Simulation summary

According to PBEsol, Co2NiSi6 (P-3m1, no. 164) (ε_biax = -1% in the (0001) plane) has a lattice constant a of 3.736 Å, a lattice constant c of 9.261 Å, a density of 5.119 g/cm³, a mean distance to the nearest neighbour of 2.280 Å, a shortest distance from Si to its first shell of neighbours of 2.266 Å and a longest distance from Si to its first shell of neighbours of 2.656 Å. At the PBEsol level, a sheet of VWS2Se2 (+2% uniaxial strain in its plane, at right angles to a shortest lattice vector) shows a lattice constant a of 3.199 Å, a lattice constant b of 5.694 Å, a mean distance to the nearest neighbour of 2.398 Å, a height between the outermost atoms of 3.121 Å, a shortest distance from W to its first shell of neighbours of 2.385 Å and a longest distance from W to its first shell of neighbours of 2.527 Å. At the PBEsol level, Al3As4In4P3 (R3m, no. 160) (ε_biax = +0.5% in the (0001) plane) shows a lattice constant a of 4.138 Å, a lattice constant c of 70.42 Å, a density of 4.451 g/cm³, a mean distance to the nearest neighbour of 2.472 Å, a shortest distance from As to its first shell of neighbours of 2.504 Å and a longest distance from As to its first shell of neighbours of 2.636 Å. According to PBE, F6NbZr (Fm-3m, no. 225) (ε_biax = -0.5% in the (111) plane) has a lattice constant a of 8.358 Å, a density of 3.393 g/cm³, a mean distance to the nearest neighbour of 2.084 Å, a shortest distance from Zr to its first shell of neighbours of 2.082 Å, a longest distance from Zr to its first shell of neighbours of 2.082 Å and a strain normal to the (111) plane of 0.926 %. At the r2SCAN level, antifluorite GeMg2 (Fm-3m, no. 225) (at 0.5 GPa) shows a lattice constant a of 6.334 Å, a density of 3.170 g/cm³, a mean distance to the nearest neighbour of 2.743 Å, a shortest distance from Mg to its first shell of neighbours of 2.743 Å, a longest distance from Mg to its first shell of neighbours of 2.743 Å and a change in volume of -0.946 %. As measured, GeMg2 (antifluorite, Fm-3m) at ambient pressure has a = 6.38 Å (298 K) and a density of 3.08 g/cm³. According to PBE, alpha-NaFeO2-type LiNiO2 has a lattice constant a of 2.895 Å, a lattice constant c of 14.19 Å, a density of 4.721 g/cm³ and a mean distance to the nearest neighbour of 2.012 Å. When LiNiO2 (R-3m) is measured, a = 2.88, c = 14.18 Å (layered, hexagonal) and the density is 4.7 g/cm³ (layered). At the rVV10 level, CdO2Sn (P4mm, no. 99) shows a lattice constant a of 4.176 Å, a lattice constant c of 12.51 Å, a density of 6.007 g/cm³ and a mean distance to the nearest neighbour of 2.265 Å. According to PBE, O5Ta2 (I4/mmm, no. 139) has a lattice constant a of 5.283 Å, a lattice constant c of 9.623 Å, a density of 5.464 g/cm³, a mean distance to the nearest neighbour of 1.919 Å and a shortest distance from Ta to another atom of 1.897 Å. When O5Ta2 (rhombic) is measured, the density is 8.2 g/cm³. According to PBE, GeMgPSb (R3m, no. 160) has a lattice constant a of 4.158 Å, a lattice constant c of 22.05 Å, a density of 3.767 g/cm³ and a mean distance to the nearest neighbour of 2.560 Å. According to PBE+D3(BJ), β-InSe (P63/mmc) has a lattice constant a of 4.033 Å, a lattice constant c of 16.78 Å, a density of 5.448 g/cm³ and a mean distance to the nearest neighbour of 2.661 Å. In the lab, it shows a = 4, c = 16.62 Å (β, exfoliated flakes, X-ray diffraction) and a density of 5.55 g/cm³ (hexagonal). According to r2SCAN, CMo2P3Ru2 (P3m1, no. 156) (ε_biax = +2.25% in the (0001) plane) has a lattice constant a of 3.290 Å, a lattice constant c of 11.59 Å, a density of 7.628 g/cm³, a mean distance to the nearest neighbour of 2.348 Å, a shortest distance from Ru to its first shell of neighbours of 2.313 Å and a longest distance from Ru to its first shell of neighbours of 2.384 Å. According to PBE, In (Pm-3m) (at 1 GPa) has a lattice constant a of 3.057 Å, a density of 6.671 g/cm³, a mean distance to the nearest neighbour of 3.057 Å and a shortest distance from In to another atom of 3.057 Å. Experiment gives In (I4/mmm) at ambient pressure a density of 7.362 g/cm³ (printed as specific gravity). According to PBEsol, CuCo2O4 (R3m) (+3% uniaxial strain along [0001]) has a lattice constant a of 5.589 Å, a lattice constant c of 14.53 Å, a density of 6.218 g/cm³, a mean distance to the nearest neighbour of 1.892 Å, a shortest distance from Cu to its first shell of neighbours of 1.934 Å and a longest distance from Cu to its first shell of neighbours of 2.018 Å. At the PBE+D3(BJ) level, BiSbSeTe2 (R3m, no. 160) (at 6 GPa) shows a lattice constant a of 4.108 Å, a lattice constant c of 28.33 Å, a density of 8.001 g/cm³, a mean distance to the nearest neighbour of 2.951 Å, a shortest distance from Sb to its first shell of neighbours of 2.920 Å and a longest distance from Sb to its first shell of neighbours of 2.934 Å. According to r2SCAN, Al2Ga4P3As3 (P1) (-1% uniaxial strain along [010]) has a lattice constant a of 6.814 Å, a lattice constant b of 6.748 Å, a lattice constant c of 6.831 Å, a density of 4.200 g/cm³, a mean distance to the nearest neighbour of 2.383 Å and a shortest distance from As to its first shell of neighbours of 2.418 Å. At the r2SCAN level, AsB2N (P-4m2, no. 115) shows a lattice constant a of 2.991 Å, a lattice constant c of 4.280 Å, a density of 4.795 g/cm³, a mean distance to the nearest neighbour of 1.783 Å, a shortest distance from As to its first shell of neighbours of 1.976 Å and a longest distance from As to its first shell of neighbours of 1.976 Å. According to PBE, Hg2PbP2 (P-4m2) (at 6 GPa) has a lattice constant a of 3.783 Å, a lattice constant c of 7.716 Å, a density of 10.08 g/cm³, a mean distance to the nearest neighbour of 2.753 Å, a shortest distance from Hg to its first shell of neighbours of 2.700 Å and a longest distance from Hg to its first shell of neighbours of 2.778 Å. According to PBEsol, CuAlTe2 (P3m1) has a lattice constant a of 4.236 Å, a lattice constant c of 6.963 Å, a density of 5.304 g/cm³, a mean distance to the nearest neighbour of 2.550 Å, a shortest distance from Te to its first shell of neighbours of 2.518 Å and a longest distance from Te to its first shell of neighbours of 2.724 Å. As measured, CuAlTe2 (chalcopyrite, I-42d) has a density of 5.47 g/cm³ (298 K). According to PBEsol, AlLiP3V (Ama2, no. 40) has a lattice constant a of 4.757 Å, a lattice constant b of 7.019 Å, a lattice constant c of 13.08 Å, a density of 2.703 g/cm³ and a mean distance to the nearest neighbour of 2.326 Å. At the PBEsol level, rocksalt SbSn shows a lattice constant a of 6.077 Å, a density of 7.118 g/cm³ and a mean distance to the nearest neighbour of 3.038 Å. Measurements on SbSn (Fm-3m) find a = 6.142 Å (cubic B1) and a density of 6.94 g/cm³ (B1). At the PBEsol level, Nb2P3Ta (Cm, no. 8) (-1.5% uniaxial deformation along [010]) shows a lattice constant a of 11.82 Å, a lattice constant b of 3.266 Å, a lattice constant c of 9.994 Å, a density of 8.245 g/cm³, a mean distance to the nearest neighbour of 2.511 Å and a shortest distance from Nb to its first shell of neighbours of 2.507 Å. According to PBEsol, WTi2VO8 (C222) (+1.2% uniaxial strain along [010]) has a lattice constant a of 5.454 Å, a lattice constant b of 9.232 Å, a lattice constant c of 5.455 Å, a density of 5.543 g/cm³, a mean distance to the nearest neighbour of 1.920 Å and a shortest distance from V to its first shell of neighbours of 1.970 Å. According to PBE+D3(BJ), Pt3Se5Te (P3m1, no. 156) (ε_biax = +4.5% in the (0001) plane) has a lattice constant a of 3.995 Å, a lattice constant c of 13.70 Å, a density of 9.715 g/cm³, a mean distance to the nearest neighbour of 2.596 Å, a shortest distance from Pt to its first shell of neighbours of 2.581 Å and a longest distance from Pt to its first shell of neighbours of 2.658 Å. According to PBE+D3(BJ), GaSbTe3 (Cm, no. 8) (at 1 GPa) has a lattice constant a of 15.21 Å, a lattice constant b of 4.138 Å, a lattice constant c of 8.912 Å, a density of 6.805 g/cm³, a mean distance to the nearest neighbour of 2.841 Å and a mean distance from the Ga site to its 5 nearest neighbours of 2.885 Å. At the PBEsol level, CaZnO2 (P-4m2) shows a lattice constant a of 3.819 Å, a lattice constant c of 3.539 Å, a density of 4.422 g/cm³, a mean distance to the nearest neighbour of 2.060 Å, a shortest distance from O to its first shell of neighbours of 2.000 Å and a longest distance from O to its first shell of neighbours of 2.243 Å. According to PBE, C3Nb2W (P-3m1, no. 164) (ε_biax = -1% in the (0001) plane) has a lattice constant a of 3.114 Å, a lattice constant c of 7.761 Å, a density of 10.34 g/cm³, a mean distance to the nearest neighbour of 2.203 Å, a shortest distance from W to its first shell of neighbours of 2.187 Å and a longest distance from W to its first shell of neighbours of 2.187 Å. According to r2SCAN, AlAsGaN (R3m, no. 160) (ε_biax = -0.75% in the (0001) plane) has a lattice constant a of 3.563 Å, a lattice constant c of 17.89 Å, a density of 4.702 g/cm³, a mean distance to the nearest neighbour of 2.053 Å, a shortest distance from Al to its first shell of neighbours of 1.871 Å and a longest distance from Al to its first shell of neighbours of 1.871 Å. According to PBEsol, S3SnSr (Pnma, no. 62) (+1.5% uniaxial deformation along [100]) has a lattice constant a of 8.243 Å, a lattice constant b of 3.855 Å, a lattice constant c of 14.03 Å, a density of 4.508 g/cm³, a mean distance to the nearest neighbour of 2.630 Å and a shortest distance from Sn to its first shell of neighbours of 2.458 Å. At the PBEsol level, Au2PPbSb (Amm2, no. 38) (+2.4% uniaxial deformation along [010]) shows a lattice constant a of 11.89 Å, a lattice constant b of 3.604 Å, a lattice constant c of 11.97 Å, a density of 9.761 g/cm³, a mean distance to the nearest neighbour of 2.487 Å and a shortest distance from Sb to its first shell of neighbours of 2.497 Å. At the PBE level, HfTaC2 (R-3m) (-0.5% biaxial strain in the (0001) plane) shows a lattice constant a of 3.207 Å, a lattice constant c of 31.67 Å, a density of 13.54 g/cm³, a mean distance to the nearest neighbour of 2.263 Å, a shortest distance from Hf to its first shell of neighbours of 2.290 Å and a longest distance from Hf to its first shell of neighbours of 2.312 Å. As measured, unstrained Ta0.5Hf0.5C (alloy, rock salt, Fm-3m) has a density of 13.6 g/cm³ (X-ray diffraction). At the PBE level, ordered W0.875Mo0.125 (C2/m, no. 12) (ε_biax = +1.5% in the (001) plane) shows a lattice constant a of 5.594 Å, a lattice constant b of 18.29 Å, a lattice constant c of 2.731 Å, a density of 17.49 g/cm³, a mean distance to the nearest neighbour of 2.731 Å and a shortest distance from Mo to its first shell of neighbours of 2.731 Å. According to PBEsol, GeSc2SeTe3 (Imm2, no. 44) has a lattice constant a of 5.709 Å, a lattice constant b of 5.732 Å, a lattice constant c of 11.47 Å, a density of 5.524 g/cm³, a mean distance to the nearest neighbour of 2.793 Å and a shortest distance from Sc to its first shell of neighbours of 2.672 Å.